Mo3SSe3Te2 (Cm) by PBE+D3(BJ) -> lattice constant a 13.35 Å, lattice constant b 3.335 Å, lattice constant c 9.956 Å, density 7.111 g/cm³, mean distance to the nearest neighbour 2.524 Å, β of the conventional cell 121.2 °
Bi3SbTe6, neutral vacancy on the tellurium sublattice (VTe) (site 1 of 6) in a sheet, 20-atom cell by DFT-PBEsol -> height between the outermost atoms 7.422 Å, mean outward shift of the defect site's first shell of neighbours -0.084 Å, largest shift of a host atom 0.251 Å